First-principles data

formula  space group  case  functional  Hf displacement from the ideal lattice site [Å]
ZnInGaO4  R3m, no. 160  Hf atom occupying a Ga lattice site (Hf_Ga), ordered model, charge +1  r²SCAN  0.01